methylated amorphous SiO2 (a model of SiOCH), with 2.8 Si-CH3 and 1.4 OH per nm², reaction O-H* + RuCp2 → O-Ru(C5H5)* + CpH (RuCp2 = bis(cyclopentadienyl)ruthenium) at a full inhibitor layer of bis(dimethylamino)dimethylsilane (bound by SiMe2(NMe2)2 + H* → SiC4H12N* + C2H7N; 0.7 per nm²), 1.45 nm² cell by optB88-vdW//r2SCAN+rVV10 (remark: not checked against measurements; one patch of a glass that a learned potential made; the slab may have a lower form) -> energy of the transition state with respect to the separated reactants 1.53 eV, ΔE‡ (from the adsorbed state) 2.35 eV, inhibitor-induced shift in transition-state energy (inhibited minus uninhibited surface, each at its best site) 0.48 eV, ΔE_rxn (separated reactants → adsorbed products) 0.69 eV, reaction energy from the separated reactants to the separated products 2.26 eV